First-principles data

HSE06 gives the LuAlSi (1 0 0) surface (Cmcm) (7.9 Å film) (remark: doubtful) an electronic density of states near the Fermi level (within about 0.2 eV) of 0.383 states/eV per atom. HSE12+SOC predicts that a (101) film of Mg2HfZn3 (about 12 Å thick ({310} on the underlying cubic axes), with Ca for the outermost Mg) has an electronic density of states near the Fermi level (within about 0.2 eV) of 0.394 states/eV per atom. PBEsol gives Ti2Pd2Sn (R-3m) an electronic density of states near the Fermi level (within about 0.2 eV) of 0.979 states/eV per atom, a spin polarization P close to the Fermi level of 28.26 %, a Voigt–Reuss–Hill shear modulus of 27.35 GPa, a polycrystalline Young's modulus (Hill) of 77.35 GPa, a second-order elastic constant C11 of 238.1 GPa and a second-order elastic constant C12 of 126.3 GPa. WC predicts that the Rh5Cu (0 1 0) surface (C2/m) (3.8 Å film) has an electronic density of states near the Fermi level (within about 0.2 eV) of 2.119 states/eV per atom. optB88-vdW predicts that the Ti3Fe2Ga (1 1 0) surface (P4/mmm) (8.2 Å film) has an electronic density of states near the Fermi level (within about 0.2 eV) of 0.646 states/eV per atom. SG4 predicts that YbAu2Si2 (I4/mmm) (remark: doubtful) has an electronic density of states near the Fermi level (within about 0.2 eV) of 0.258 states/eV per atom. PBEsol predicts that a (001) film of ScZr8 (about 9 Å thick) has an electronic density of states near the Fermi level (within about 0.2 eV) of 1.931 states/eV per atom. PBEsol predicts that a (10-10) film of Y4PdZn2Al (about 7 Å thick ({211} on the underlying cubic axes), with Sn for the outermost Al) has an electronic density of states near the Fermi level (within about 0.2 eV) of 0.855 states/eV per atom. MS0 predicts that a (100) film of CrP2 (about 7 Å thick, with Mo for the outermost Cr) has an electronic density of states near the Fermi level (within about 0.2 eV) of 0.478 states/eV per atom. GAM predicts that a (110) film of Co2AlSi (about 8 Å thick (on the ordered crystal's own axes), with Zn for the outermost Al) has an electronic density of states near the Fermi level (within about 0.2 eV) of 0.623 states/eV per atom, a spin polarization P close to the Fermi level of -18.90 % and a largest atomic spin magnetic moment of 0.804 Bohr magnetons. HISS predicts that the BaPd2Au (11-20) surface (R-3m) (4.6 Å film) has an electronic density of states near the Fermi level (within about 0.2 eV) of 0.466 states/eV per atom. r²SCAN+SOC gives Ti6PtGe2 (P-62m) an electronic density of states near the Fermi level (within about 0.2 eV) of 0.866 states/eV per atom. PBEsol gives the (10-10) surface of Ti2CoGa3 (P63/mmc) (13.0 Å film) an electronic density of states near the Fermi level (within about 0.2 eV) of 0.932 states/eV per atom, a spin polarization P close to the Fermi level of -4.11 % and a largest atomic spin magnetic moment of 0.561 Bohr magnetons. HSE06 predicts that the (001) surface of CoCu2 (P2/m) (18.5 Å film) has an electronic density of states near the Fermi level (within about 0.2 eV) of 0.256 states/eV per atom, a spin polarization P close to the Fermi level of -11.69 % and a largest atomic spin magnetic moment of 2.221 Bohr magnetons. r²SCAN gives the Ir4Co (10-11) surface (R-3m) (9.3 Å film) an electronic density of states near the Fermi level (within about 0.2 eV) of 1.131 states/eV per atom, a spin polarization P close to the Fermi level of -7.87 % and a largest atomic spin magnetic moment of 2.099 Bohr magnetons. r²SCAN predicts that Ta2Nb2Ru (I4/mmm) has an electronic density of states near the Fermi level (within about 0.2 eV) of 0.572 states/eV per atom. optB88-vdW gives the CoNiCu2 (11-20) surface (R-3m) (7.4 Å film) an electronic density of states near the Fermi level (within about 0.2 eV) of 0.977 states/eV per atom, a spin polarization P close to the Fermi level of -60.61 % and a largest atomic spin magnetic moment of 1.772 Bohr magnetons. r²SCAN+SOC gives the LaCu2GaGe (1 0 0) surface (P4/nmm) (6.3 Å film) (remark: doubtful) an electronic density of states near the Fermi level (within about 0.2 eV) of 0.571 states/eV per atom. r²SCAN gives the V6Mo (11-20) surface (R-3) (11.1 Å film) an electronic density of states near the Fermi level (within about 0.2 eV) of 1.431 states/eV per atom. BLYP gives the MgAg2Zn (1 1 0) surface (Fm-3m) (11.3 Å film) an electronic density of states near the Fermi level (within about 0.2 eV) of 0.387 states/eV per atom. PBEsol predicts that the (001) surface of Y3Te2Se (I4/mmm) (9.1 Å film) has an electronic density of states near the Fermi level (within about 0.2 eV) of 0.411 states/eV per atom. HISS predicts that the (010) surface of TiWB2 (Pmc21) (13.4 Å film) has an electronic density of states near the Fermi level (within about 0.2 eV) of 0.247 states/eV per atom. LDA gives the (100) surface of CaNi3Sb2 (C2/m) (21.3 Å film) an electronic density of states near the Fermi level (within about 0.2 eV) of 0.723 states/eV per atom. TM predicts that the (110) surface of TiPt2Cu (P4/mmm) (4.6 Å film) has an electronic density of states near the Fermi level (within about 0.2 eV) of 0.421 states/eV per atom.